First-principles data

compound, symmetry, functional, remark, result
1T-tantalum disulfide, P-3m1, "r2SCAN, for the best-conducting or the mean polarisation", above a zero of ε1 at 2.75 eV that is too damped to count, energy of the lowest plasmon for the best-conducting or the mean polarisation 21.87 eV
(10-17) thallium indium diselenide surface, R-3m, r2SCAN, -, surface energy 0.23 J/m2